ScCuZnAl (No. 216), Sc_Cu^× defect, 32-atom cell, μi = μi(pure element); r2SCAN; E_f: 1.85 eV
NaAu3HfTe4 (No. 215); r2SCAN; unit-cell parameter a: 6.534 angstrom
Au8Ag3Al2 (No. 65); HSE12; density of states N(E) averaged over approximately EF ± 0.4 eV: 0.252 states/eV per atom
MgScNi (P4/mmm); PET-OMat-S (machine-learned potential); mean atomic volume: 17.9 Å³/atom
Y4ScSe4 (No. 87), Lu_Y defect, on 1 of 16 sublattice sites; HSE06; substitutional energy: 0.42 eV
KZn4P3 (R-3m), (11-20) surface, 4.0 Å film; HSE06; CBM depth below vacuum: 2.22 eV
CuIn4(001) (No. 125), film 5.8 angstroms in thickness; r2SCAN; density of states N(E) averaged over approximately EF ± 0.2 eV: 0.437 states/eV per atom
Mg2SnSiN4 (No. 17), V_Si^× defect, periodic cell with 32 atoms; r2SCAN (remark: doubtful: two programs disagree under PBEsol); total magnetization of the cell: 4 μ_B
L1₁-ordered PtCu, Ag_Pt defect, on 1 of 16 sublattice sites; PBEsol; density of states N(E) averaged over approximately EF ± 0.4 eV: 0.499 states/eV per atom
Hf4CuZn (P4/mmm); PBEsol; bulk elastic modulus: 125 GPa
ZnAlAsSe(11-20) (No. 160), film 8.0 angstroms in thickness; HSE12s; valence band maximum below the vacuum level: 6.21 eV
Na3SbCo2O6 (C2/m), (010) surface, 9.1 Å film; BLYP; largest on-site spin moment: 2.566 μ_B